Computed values

crystal & space group & case & method & remark & γ_surf [J/m2] & expt. \\
\hline
In3GaN4 (0 1 0) surface & Cm & 7.0-Å-thick slab & PBE & - & 1.22 & - \\
SnO2 (1 0 0) surface & I4/m & 5.3-Å-thick slab & PBEsol+D3(BJ) & doubtful: it includes the strain energy of another functional's geometry & 1.09 & - \\
Si2CN4 (1 0 0) surface & Aea2 & 11.1-Å-thick slab & PET-MAD-S 1.6+D3(BJ) (machine-learned potential) & - & 1.51 & - \\
Co2AgCu & P4mm & (110) surface, 5.7 Å film & EAM (force field) & - & 1.48 & - \\
sinoite (Si2N2O) & - & (0 1 0)-oriented surface, 11.0-Å-thick slab & r2SCAN & doubtful: it includes the strain energy of another functional's geometry & 2.28 & - \\
t-HfO2 (1 0 0) surface & - & 7.2-Å-thick slab & PBE & - & 0.94 & - \\
Ir2SbAsS2 (0 0 1) surface & P2_1 & 11.8-Å-thick slab & PBE & doubtful: it includes the strain energy of another functional's geometry & 1.14 & - \\
PtCu2 & C2/m & (100) surface, 7.9 Å film & MEAM (force field) & - & 1.93 & - \\
WP2 & C2/m & (100) surface, 11.2 Å film & optB88-vdW & doubtful: it includes the strain energy of another functional's geometry & 1.71 & - \\
CdSb (0 0 1) surface & Pbca & 17.1-Å-thick slab & WC & - & 0.35 & - \\
Cd3SeS2 (1 0 0) surface & Imm2 & 10.4-Å-thick slab & PET-OMat-S (machine-learned potential) & - & 0.32 & - \\
WMoGeSi3 (0 1 0) surface & Amm2 & 6.8-Å-thick slab & SevenNet-l3i5 (machine-learned potential) & - & 1.56 & - \\
pseudobrookite MgTi2O5 (0 0 1) surface & - & 10.1-Å-thick slab & PBE & - & 1.06 & - \\
RhSi (0 1 0) surface & P2_1/c & 9.2-Å-thick slab & SCAN & doubtful: it includes the strain energy of another functional's geometry & 1.90 & - \\
AuCuSn2 & Pnnm & (001) surface, 4.4 Å film & PBE & - & 0.64 & - \\
ilmenite-type LiNbO3 (10-11) surface & - & 4.3-Å-thick slab & SevenNet-0+D3(BJ) (machine-learned potential) & - & 0.98 & - \\
CoNiSi4 & C2/m & (100) surface, 18.6 Å film & PBE & - & 1.26 & - \\
LaAgAl3 (1 0 0) surface & I4mm & 13.1-Å-thick slab & r2SCAN+SOC & doubtful: it includes the strain energy of another functional's geometry & 1.21 & - \\
β-GaN (1 1 0) surface & - & 6.4-Å-thick slab & r2SCAN & doubtful: it includes the strain energy of another functional's geometry & 1.95 & - \\
SnGeSTe (0 1 0) surface & Cm & 4.2-Å-thick slab & PET-MAD-S 1.6 (machine-learned potential) & - & 0.24 & - \\
SrRu2As2 (1 0 0) surface & I4/mmm & 4.2-Å-thick slab & PET-OMat-S (machine-learned potential) & - & 1.25 & - \\
alpha-MgH2 (1 0 0) surface & - & 6.8-Å-thick slab & PBE & - & 0.55 & - \\
GeC (11-20) surface & R-3m & 13.0-Å-thick slab & PBE & - & 1.30 & - \\
HfZrO4 (1 1 0) surface & I4_1/a & 3.6-Å-thick slab & PET-MAD-S 1.6 (machine-learned potential) & - & 1.10 & - \\
GaAlP2 (11-20) surface & R3m & 5.8-Å-thick slab & PET-OMat-S (machine-learned potential) & - & 0.86 & - \\
AlCu & R-3m & (10-10) surface, 5.6 Å film & PBE & doubtful: it includes the strain energy of another functional's geometry & 1.05 & - \\
YNbO4 & P21 & (100) surface, 5.2 Å film & PBE & - & 0.80 & - \\
Ni3Ge2 (11-20) surface & P-6m2 & 3.9-Å-thick slab & PBEsol & - & 1.45 & - \\
SrZnO2 & Pnma & (001) surface, 5.6 Å film & PBEsol & - & 0.89 & - \\
HfWO4 (0 1 0) surface & Cmmm & 3.5-Å-thick slab & CHGNet 0.3.0 (machine-learned potential) & - & 1.13 & - \\
bcc Fe & Im-3m & (111) surface, 5.7 Å film & PBE & - & 2.77 & Fe (bcc, Im-3m): mean surface energy = 2.1 J/m² \\
chalcopyrite BeSnAs2 & I-42d & (110) surface, 15.8 Å film & RPBE & doubtful: it includes the strain energy of another functional's geometry & 0.70 & - \\